First-principles data

Calculations on the reaction cyclo[C(CH2)CHCHCHCH]* → cyclo[C(CH)CHCHCHCH]* + H* on Rh(100) with optB88-vdW//rev-vdW-DF2 (remark: the same calculation in rev-vdW-DF2 missed its lab check) yield an Ea from the adsorbed reactant of 0.95 eV and a transition-state energy relative to the gas-phase reactant of -2.95 eV.